DFT results

Crystal	Symmetry	System	Theory	Remark	Result
SrMgCu2Ag2	P-3m1	on the lattice of SrMgCu2Zn2	PET-OMAD-S (machine-learned potential)	-	lowest optical phonon at the zone centre (negative if imaginary) 56.01 cm⁻¹
MgSi2	R-3m, No. 166	at the lattice parameters of MgGe2	DFT (r2SCAN)	-	phonon-limited resistivity at 300 K 41 μΩ cm
AlHf2N	Immm, No. 71	-	hybrid DFT (HSE06)	without LO-TO splitting	highest zone-center phonon frequency 686 cm-1
B6Mo2Y	P6/mmm, No. 191	-	r2SCAN+rVV10	-	volume 10 Å³/atom